monoclinic gallium oxide, $\mathrm{Au_{Ga}}$ defect, Ga site with 6 O ligands, mean bond length 2.00 Å, net spin moment 1 μB when the charge is +1 and 0 μB when it is 0
functional: hybrid DFT (HSE06)
ΔQ in the one-dimensional configuration coordinate diagram (+1/0): 2.40 amu^½ Å
largest atomic displacement between the +1 and 0 charge states: 0.30 Å

baddeleyite-type hafnium oxide, $\mathrm{C_{O}}$–$\mathrm{v_{O}}$ complex, on O bonded to 3 Hf at 2.08 Å on average and O bonded to 3 Hf at 2.08 Å on average, magnetization 1 μB per cell at charge +3 and 0 μB per cell at charge +2, not the lowest-energy form at charge +2
functional: DD-r2SCAN
remark: it has rearranged away from the named sites; one charge is never the lowest (negative U)
ΔQ in the one-dimensional configuration coordinate diagram (+3/+2): 3.69 amu^½ Å
largest atomic displacement between the +3 and +2 charge states: 0.20 Å

rock-salt magnesium oxide, $\mathrm{Ag_{Mg}}$ defect, total spin moment of 1 μB in the +2 charge state and 2 μB in the +1 charge state
functional: DFT (r2SCAN)
remark: one charge would lose its carrier to a band
ΔQ in the one-dimensional configuration coordinate diagram (+2/+1): 1.15 amu^½ Å
largest atomic displacement between the +2 and +1 charge states: 0.11 Å

W-on-Ga substitutional defect near the amorphous Al$_2$O$_3$/amorphous InGa$_3$Zn$_2$O$_8$ heterointerface, site in the amorphous InGa$_3$Zn$_2$O$_8$ film, 0.6 Å off interface 1, CN = 4 (O)
functional: hybrid DFT (HSE06)
remark: one site in one model; one charge is only metastable; the glass itself may hold the carrier; includes a wider rearrangement of the stack; a lower state of another sort isn't counted; not converged with the cell's size; includes rebonding
ΔQ = (Σ m$_i$ ΔR_i²)^½ between charge states +3 and +1: 22.8 amu^½ Å

zinc-blende ZnS (F-43m, #216), $\mathrm{Ge_{Zn}}$ defect, total spin moment of 1 μB in the +1 charge state and 0 μB in the 0 charge state
functional: hybrid DFT (HSE06)
ΔQ in the one-dimensional configuration coordinate diagram (+1/0): 2.23 amu^½ Å
largest atomic displacement between the +1 and 0 charge states: 0.17 Å

zinc-blende gallium phosphide (F-43m, #216), $\mathrm{Zr_{Ga}}$ defect, total spin moment of 1 μB in the 0 charge state and 2 μB in the -1 charge state
functional: hybrid DFT (HSE06)
ΔQ in the one-dimensional configuration coordinate diagram (0/-1): 1.02 amu^½ Å
largest atomic displacement between the 0 and -1 charge states: 0.03 Å

beta-silicon nitride, $\mathrm{Al_{Si}}$–$\mathrm{C_{Si}}$ complex, total spin moment of 0 μB in the -1 charge state and 1 μB in the -2 charge state
functional: DD-r2SCAN
remark: the pair isn't bound at some charges
ΔQ in the one-dimensional configuration coordinate diagram (-1/-2): 3.46 amu^½ Å
largest atomic displacement between the -1 and -2 charge states: 0.49 Å

diamond cubic silicon, $\mathrm{Sb_{Si}}$–$\mathrm{Si_{i}}$ complex, overall spin moment 0 μB when the defect charge is +1, 1 μB when it is 0, metastable arrangement when it is +1
functional: DD-r2SCAN
remark: it has rearranged away from the named sites
ΔQ in the one-dimensional configuration coordinate diagram (+1/0): 1.31 amu^½ Å
largest atomic displacement between the +1 and 0 charge states: 0.09 Å

4H-SiC (P63mc), O on C's site next to interstitial H, on the hexagonal site of C, net spin 0 μB at charge +3 and 1 μB at charge +2
functional: HISS
remark: one charge is never the lowest (negative U); the pair isn't bound at some charges
ΔQ in the one-dimensional configuration coordinate diagram (+3/+2): 4.21 amu^½ Å
largest atomic displacement between the +3 and +2 charge states: 0.87 Å

interstitial O near the interfaces of the Hf$_{0.5}$Zr$_{0.5}$O$_2$/SiO$_2$ stack on Si(001), 1.5 Å into the amorphous SiO2 from interface 2, the first interface of SiO2 with Hf0.5Zr0.5O2, bonded to 1 O + 1 Si at charge 0, bonded to 2 Si at charge -2
functional: hybrid DFT (HSE06)
remark: one site in one model; one charge is only metastable; not converged with the cell's size; this method missed its lab check; includes rebonding
ΔQ = (Σ m$_i$ ΔR_i²)^½ between charge states 0 and -2: 17.0 amu^½ Å

interstitial N near the interface of amorphous SiO2 on amorphous InGaZnO4, 1.8 Å into the amorphous InGaZnO4 from interface 2, bonded to 1 Ga + 2 O at charge +3, bonded to 1 In + 1 O + 1 Si + 1 Zn at charge -1
functional: hybrid DFT (HSE06)
remark: one site in one model; the glass itself may hold the carrier; not converged with the cell's size; this method missed its lab check; includes rebonding
ΔQ = (Σ m$_i$ ΔR_i²)^½ between charge states +2 and +1: 15.1 amu^½ Å

diamond-cubic Ge (Fd-3m), B on Ge's site next to a vacancy of Ge, net spin 1 μB at charge 0 and 0 μB at charge -1
functional: HISS
remark: the spin is unsure; the pair isn't bound at some charges
ΔQ in the one-dimensional configuration coordinate diagram (0/-1): 3.60 amu^½ Å
largest atomic displacement between the 0 and -1 charge states: 0.31 Å

wurtzite gallium nitride, $\mathrm{F_{N}}$–$\mathrm{S_{N}}$ complex, overall spin moment 0 μB when the defect charge is +3, 1 μB when it is +2, metastable arrangement when it is +3
functional: HISS
remark: one charge is never the lowest (negative U); the pair isn't bound at some charges
ΔQ in the one-dimensional configuration coordinate diagram (+3/+2): 4.12 amu^½ Å
largest atomic displacement between the +3 and +2 charge states: 0.66 Å

HfZrO4 (Pc), Ga on Hf's site next to a vacancy of O, on the O site with 2 Hf + 1 Zr neighbours at a mean 2.11 Å, net spin 1 μB at charge +2 and 0 μB at charge +1
functional: DD-r2SCAN
ΔQ in the one-dimensional configuration coordinate diagram (+2/+1): 3.49 amu^½ Å
largest atomic displacement between the +2 and +1 charge states: 0.28 Å

wurtzite aluminum nitride (P6$_3$mc, #186), $\mathrm{K_{Al}}$ defect, total spin moment of 1 μB in the -1 charge state and 0 μB in the -2 charge state
functional: DD-r2SCAN
ΔQ in the one-dimensional configuration coordinate diagram (-1/-2): 1.85 amu^½ Å
largest atomic displacement between the -1 and -2 charge states: 0.20 Å

sinoite (disilicon dinitride oxide), $\mathrm{Ti_{Si}}$ defect, overall spin moment 2 μB when the defect charge is -2, 1 μB when it is -3, metastable arrangement when it is -2
functional: HISS
remark: one charge is never the lowest (negative U)
ΔQ in the one-dimensional configuration coordinate diagram (-2/-3): 1.70 amu^½ Å
largest atomic displacement between the -2 and -3 charge states: 0.25 Å

theta-alumina, $\mathrm{v_{Al}}$ defect, 4-fold O-coordinated Al site, mean distance 1.77 Å, total magnetic moment 2 μB for q = -1 and 1 μB for q = -2, metastable configuration for q = -1
functional: DD-r2SCAN
ΔQ in the one-dimensional configuration coordinate diagram (-1/-2): 1.62 amu^½ Å
largest atomic displacement between the -1 and -2 charge states: 0.14 Å

interstitial O near the a-HfO$_2$/a-InGaZn$_4$O$_7$ interface, charge-dependent bonding (+2: 3 Hf + 1 O, -2: 4 Hf), 2.4 Å within a-HfO$_2$ from interface 1
functional: hybrid DFT (HSE06)
remark: one site in one model; the defect moves or rebonds away from this site; this method missed its lab check; includes rebonding
ΔQ = (Σ m$_i$ ΔR_i²)^½ between charge states +2 and 0: 19.4 amu^½ Å

quartz (silica) (P3$_2$21, #154), $\mathrm{Zr_{Si}}$–$\mathrm{Li_{i}}$ complex, total spin moment of 0 μB in the +1 charge state and 1 μB in the 0 charge state
functional: hybrid DFT (HSE06)
ΔQ in the one-dimensional configuration coordinate diagram (+1/0): 2.99 amu^½ Å
largest atomic displacement between the +1 and 0 charge states: 0.26 Å

ZB gallium arsenide, $\mathrm{Sn_{Ga}}$–$\mathrm{v_{Ga}}$ complex, total spin moment of 2 μB in the 0 charge state and 1 μB in the -1 charge state
functional: DFT (r2SCAN)
remark: depends on the cell's size
ΔQ in the one-dimensional configuration coordinate diagram (0/-1): 2.16 amu^½ Å
largest atomic displacement between the 0 and -1 charge states: 0.11 Å

interstitial O atom close to the interface between SiO$_2$ and 4H-SiC(1-100), d = 1.8 Å into 4H-SiC (interface 2), q = +2: 1 C + 1 Si bonded, q = -2: 3 Si bonded
functional: hybrid DFT (HSE06)
remark: one site in one model; one charge is only metastable; includes a wider rearrangement of the stack; the defect moves or rebonds away from this site; this method missed its lab check; includes rebonding
ΔQ = (Σ m$_i$ ΔR_i²)^½ between charge states +2 and 0: 9.2 amu^½ Å

zinc telluride (F-43m, #216), $\mathrm{Ge_{Zn}}$ defect, total spin moment of 0 μB in the +2 charge state and 1 μB in the +1 charge state
functional: hybrid DFT (HSE06)
ΔQ in the one-dimensional configuration coordinate diagram (+2/+1): 3.25 amu^½ Å
largest atomic displacement between the +2 and +1 charge states: 0.12 Å

tetragonal rutile tin dioxide, $\mathrm{Ni_{Sn}}$ defect, total spin moment of 1 μB in the +1 charge state and 0 μB in the 0 charge state
functional: DD-r2SCAN
ΔQ in the one-dimensional configuration coordinate diagram (+1/0): 2.89 amu^½ Å
largest atomic displacement between the +1 and 0 charge states: 0.15 Å

baddeleyite (zirconia), $\mathrm{Fe_{Zr}}$ defect, total spin moment of 5 μB in the +1 charge state and 4 μB in the 0 charge state
functional: DD-r2SCAN
remark: the spin is unsure
ΔQ in the one-dimensional configuration coordinate diagram (+1/0): 2.88 amu^½ Å
largest atomic displacement between the +1 and 0 charge states: 0.22 Å

a Ge vacancy near the interface of pseudomorphic Si0.5Ge0.5 on Si(001), 2.1 Å into the Si0.5Ge0.5 from interface 1, at a site bonded to 4 Si
functional: hybrid DFT (HSE06)
remark: one site in one model; a nearby site is lower; a lower state of another sort isn't counted; not converged with the cell's size; this method missed its lab check; includes rebonding
ΔQ = (Σ m$_i$ ΔR_i²)^½ between charge states -1 and -2: 8.5 amu^½ Å

interstitial H near the interface of pseudomorphic Ge on Si(001), depth 6.8 Å in Si (interface 1), bonded to 2 Si in charge state +1 and to 1 Si in charge state -1
functional: hybrid DFT (HSE06)
remark: one site in one model; one charge is only metastable; this method missed its lab check; includes rebonding
ΔQ = (Σ m$_i$ ΔR_i²)^½ between charge states +1 and -1: 5.0 amu^½ Å

zircon-type ZrSiO$_4$, $\mathrm{v_{Si}}$ defect, overall spin moment 0 μB when the defect charge is -2, 1 μB when it is -3, metastable arrangement when it is -2
functional: DFT (r2SCAN)
remark: one charge is never the lowest (negative U)
ΔQ in the one-dimensional configuration coordinate diagram (-2/-3): 6.70 amu^½ Å
largest atomic displacement between the -2 and -3 charge states: 1.25 Å

C-type scandium oxide, $\mathrm{Al_{Sc}}$ defect, 6-fold O-coordinated Sc site, mean distance 2.12 Å, total magnetic moment 1 μB for q = +1 and 0 μB for q = 0, metastable configuration for q = 0
functional: DFT (r2SCAN)
ΔQ in the one-dimensional configuration coordinate diagram (+1/0): 2.51 amu^½ Å
largest atomic displacement between the +1 and 0 charge states: 0.37 Å

missing O atom near the interface of a HfO$_2$ film on GaAs(110), 0.8 Å into the amorphous HfO2 from interface 1, the upper (110) face of GaAs against HfO2, at a site bonded to 1 Ga + 2 Hf
functional: hybrid DFT (HSE06)
remark: one site in one model; the glass itself may hold the carrier; not converged with the cell's size; this method missed its lab check; includes rebonding
ΔQ = (Σ m$_i$ ΔR_i²)^½ between charge states 0 and -2: 29.0 amu^½ Å

carbon (Fd-3m, #227), $\mathrm{C_{i}}$ defect, total spin moment of 1 μB in the +1 charge state and 0 μB in the 0 charge state
functional: hybrid DFT (HSE06)
remark: the spin is unsure; may be a broken-symmetry spin state
ΔQ in the one-dimensional configuration coordinate diagram (+1/0): 0.53 amu^½ Å
largest atomic displacement between the +1 and 0 charge states: 0.05 Å

A-lanthanum oxide, $\mathrm{C_{La}}$ defect, overall spin moment 1 μB when the defect charge is 0, 0 μB when it is -1, metastable arrangement when it is 0
functional: DFT (r2SCAN)
remark: it has rearranged away from the named sites; one charge is never the lowest (negative U)
ΔQ in the one-dimensional configuration coordinate diagram (0/-1): 5.50 amu^½ Å
largest atomic displacement between the 0 and -1 charge states: 0.88 Å

BN (F-43m), interstitial N, net spin 1 μB at charge 0 and 0 μB at charge -1
functional: HISS
ΔQ in the one-dimensional configuration coordinate diagram (0/-1): 0.64 amu^½ Å
largest atomic displacement between the 0 and -1 charge states: 0.07 Å